Computed values

1. InGaZnO₄ (amorphous, low density, 5.24 g/cm³), O atom (bonded to 2 Ga and 1 Zn at 1.88 to 2.00 Å), sample 3, generated by quenching, no defect introduced: HSE06 on r²SCAN geometries (remark: such values missed their lab check; a learned potential made the glass) ¹⁷O quadrupolar coupling constant C_Q 5.44 MHz